First-principles data

According to r²SCAN, the C-Mg pair (C$_{\mathrm{O}}$–Mg$_{\mathrm{Hf}}$) in HfO$_{4}$Zr (Pc) (chemically ordered alloy, most stable configuration at every charge state) (remark: not checked against measurements) has an E(+2/-1) - E$_{VBM}$ of 2.79 eV, a pressure dependence of the (+2/-1) level above E$_{V}$, d(E$_{T}$ − E$_{V}$)/dP of 3 meV/GPa and a ∂(E$_{CBM}$ − ε(+2/-1))/∂P of 10 meV/GPa.